Computed values

We ran r²SCAN on a Ga atom (bonded to 5 O; 3.51 Å from the defect) at an O vacancy (charge +2; the missing O was bonded to 3 Ga; nearest metals Ga at 2.4 Å, Ga at 2.5 Å, Ga at 2.6 Å, Ga at 3.5 Å and Ga at 3.5 Å) in amorphous Ga2O3 (remark: such values missed their lab check; a learned potential made the glass; includes a lasting rearrangement of the glass) and found that its quadrupole coupling C_Q of ⁷¹Ga is 15.7 MHz and its field-gradient asymmetry η is 0.42.

We ran r2SCAN+rVV10//rev-vdW-DF2 on the reaction SiF* → F* + Si* on Mo(321) (remark: not checked against measurements) and found that its reaction energy (each species adsorbed separately) is -0.84 eV.